Crystal  Space group  System  Theory  Remark  Result
RuSi (ruthenium monosilicide)  Pm-3m  free-standing 0.55 nm diameter [110] nanowire, 8 atoms per repeat, as Ru4Si4  RPBE on rescaled r²SCAN geometries  this method missed its lab check on elements' work functions  work function 4.28 eV
*Ta(C2H5)F4 → *TaF4 + *C2H5 on the Al-terminated (110) facet of Al3Ta  -  -  r²SCAN+rVV10//rev-vdW-DF2  the same calculation in rev-vdW-DF2 missed its lab check; the saddle has no imaginary mode on a rigid slab; the saddle is mainly another motion than the bond's breaking  activation barrier from the adsorbed reactant 0.60 eV
AlEt3 adsorbed on TiN(111), with a full layer of O in the places of the next N, and H on one O in three  -  coverage 1.08 per nm², intact  r²SCAN+rVV10  an idealized termination  shortest bond from adsorbate Al to surface O 1.91 Å; largest change in Al-C bond length on adsorption 0.051 Å
4H-SiC  P63mc  Ni on Si's site, on the hexagonal site of Si, net spin 3 μB at charge -1 and 2 μB at charge -2  r2SCAN  such values missed their lab check  emission width at 0 K (hole capture at charge -2) 0.33 eV